Calculated properties

- Si0.5Ge0.5(100)-(2×1):H (one H per dimer atom), etch step (*Ge)(*Si)(*SiH)GeH + H(g) → (*Ge)(*Si)GeH2 + *SiH• (H• breaking the Ge-Si dimer bond, from the Ge side), at a site with one Ge that starts bonded to H at 1.54, Si at 2.40, Si at 2.46 and Ge at 2.44 Å, whose 2.46 Å bond breaks, 1.22 nm² cell: r2SCAN+rVV10 (remark: one random arrangement of the alloy) length of the new Ge-H bond in the product 1.54 Å
- Ge(111), with one H on each top Ge atom, etch step (*Ge)Ge(OH)3 + HCl(g) → *GeH + GeCl(OH)3(g) (HCl breaking the last Ge-Ge back bond), 1.25 nm² cell: r2SCAN+rVV10 length of the new Ge-H bond in the product 1.54 Å